{"formula": "HfNbWC3", "sg": "P3m1", "case": "(11-20) facet, film 7.9 angstroms in thickness", "xc": "r2SCAN+D3(BJ)", "γ_surf [J/m²]": 3.55}